Calculated properties

| Crystal | Symmetry | Theory | E_form [eV atom⁻¹] |
|---|---|---|---|
| intermetallic Pd4AuCuSn2 | Pmmm | r2SCAN+SOC | -0.3 |